Calculated properties

When Al on La's site next to Y on La's site in hexagonal La2O3 [P-3m1] (charge +1, spin 1/2, about C1 symmetry, nucleus: La with 7 O at 2.33 to 3.17 Å, 3.17 Å from the atom with the most spin) is calculated with r²SCAN on HSE06 geometries (remark: a lower, rearranged state exists; the isotropic part lacks core polarization), the ¹³⁹La isotropic hyperfine coupling constant is -9.12 MHz and the lanthanum-139 axial hyperfine parameter b (with A∥ = a + 2b) is 2.08 MHz.